Simulation summary

Within DFT (PBEsol), CuNbRu$_2$ (space group P4/mmm, #123) is found to have a density of states within about 0.4 eV of the Fermi energy of 0.907 states/eV per atom.

Within optPBE-vdW, germanium-site arsenic (site 9 of 11) in Ge$_{11}$Sn (space group P1, #1) (1 in 33) is found to have a density of states within about 0.4 eV of the Fermi energy of 0.144 states/eV per atom.

Within DFT (r2SCAN), a neutral B interstitial in SrPtAl2 (space group R-3m) (32-atom cell) is found to have a density of states within about 0.4 eV of the Fermi energy of 0.413 states/eV per atom.

Within r²SCAN+D3(BJ), titanium-site molybdenum in HfSb$_2$ScTi$_2$ (space group I4mm, #107) (1 in 10) is found to have a density of states within about 0.4 eV of the Fermi energy of 0.695 states/eV per atom.

Zr substituting for Nb (site 2 of 2) in Ta2Nb3CN4 (space group P-6m2) (1 in 12) was studied in DFT (r2SCAN), where its density of states within about 0.4 eV of the Fermi energy equals 0.359 states/eV per atom.

LaPdPt$_4$ (space group P6/mmm, #191) was studied in WC, where its density of states within about 0.4 eV of the Fermi energy equals 0.687 states/eV per atom.

Within rVV10, selenium-site bromine (next to 2 Ta and 1 Zr) in Se$_6$TaZr$_2$ (space group P-1, #2) (1 in 24) is found to have a density of states within about 0.4 eV of the Fermi energy of 0.330 states/eV per atom.

Within rev-vdW-DF2, a neutral missing arsenic atom (site 2 of 3) in As$_4$La$_2$Pt$_3$Ru (space group P-4m2, #115) (30-atom cell) is found to have a density of states within about 0.4 eV of the Fermi energy of 0.606 states/eV per atom.